DFT results

compound & method & volume added by the dopant [Å³] & energy left once the dopant is taken out [eV] & volume change left once the dopant is taken out, in size [Å³] \\
\hline
As substituting for Si on the film side of the interface between Si and amorphous Ti$_{0.50}$Si$_{0.50}$ (sample 6, site 1, coordinated by 2 Ti and 4 Si) & DFT-r2SCAN & 2.18 & 0.00063 & 0.35 \\
P substituting for Ge in an amorphous Ti$_{0.62}$(Si,Ge)0.38 contact film on Si$_{0.5}$Ge$_{0.5}$ (sample 4, site 6, 7 Ti and 2 Si neighbors) & DFT-r2SCAN & -2.05 & 0.0011 & 0.030 \\
substitutional Sb on Si site 8 of plane 5, with 4 Si nearest neighbors, in wide sample 1 of an amorphous Ti$_{0.50}$Si$_{0.50}$ contact to Si & DFT-r2SCAN & 3.78 & 0.024 & 2.4 \\